Computed values

## MgPtHf4 (C2/m)
WC results
electronic DOS in a window of about ±0.2 eV centered on the Fermi energy: 0.657 states/eV per atom

## Ni3Sn3In (Cm)
PBEsol results
electronic DOS in a window of about ±0.2 eV centered on the Fermi energy: 0.507 states/eV per atom

## L12 NiPt3
PBE results
remark: not the ground state
electronic DOS in a window of about ±0.2 eV centered on the Fermi energy: 1.651 states/eV per atom
spin polarisation of the electronic states near the Fermi level: -44.30 %
max. atomic spin moment ms: 0.767 μB

## FePtSe2 (P-3m1)
PBE results
electronic DOS in a window of about ±0.2 eV centered on the Fermi energy: 1.026 states/eV per atom
mean magnitude of the group velocity on the Fermi surface: 3.006 10⁵ m/s
spin polarisation of the electronic states near the Fermi level: -53.46 %
max. atomic spin moment ms: 2.814 μB

## MoSi2-type Au2Al, cell parameters taken from MnAu2
PBE results
electronic DOS in a window of about ±0.2 eV centered on the Fermi energy: 0.250 states/eV per atom
mean magnitude of the group velocity on the Fermi surface: 11.42 10⁵ m/s

## In2Zr3Ba3C2 (P-4m2)
r2SCAN results
electronic DOS in a window of about ±0.2 eV centered on the Fermi energy: 0.496 states/eV per atom

## NbAlAs2Cl2 (P2/m), external pressure of 4 GPa
r2SCAN+D3(BJ) results
remark: doubtful: the k-mesh, or the interpolation on it, may be too coarse
electronic DOS in a window of about ±0.2 eV centered on the Fermi energy: 0.432 states/eV per atom

## TiZr2HfSi4 (Pmm2)
LAK results
electronic DOS in a window of about ±0.2 eV centered on the Fermi energy: 0.401 states/eV per atom

## MoVS5 (I4mm)
PBE results
electronic DOS in a window of about ±0.2 eV centered on the Fermi energy: 0.666 states/eV per atom

## Ga2CO (R3m)
rSCAN results
electronic DOS in a window of about ±0.2 eV centered on the Fermi energy: 0.115 states/eV per atom

## ordered Si0.5Ge0.4Sn0.1 (R3m), external pressure of 1 GPa
LDA results
electronic DOS in a window of about ±0.2 eV centered on the Fermi energy: 0.092 states/eV per atom

## body-centered cubic Mo
PBE results
electronic DOS in a window of about ±0.2 eV centered on the Fermi energy: 0.627 states/eV per atom
mean magnitude of the group velocity on the Fermi surface: 7.831 10⁵ m/s
polycrystalline shear modulus in the Voigt-Reuss-Hill approximation: 118.7 GPa
VRH Young's modulus: 309.2 GPa
C11: 462.6 GPa
C12: 159.7 GPa
experiment: shear modulus = 120 GPa (bcc), Young's modulus = 329 GPa (wire), C11 = 460 GPa (bcc, single crystal, 298 K), C12 = 172 GPa (bcc, single crystal, 300 K, adiabatic)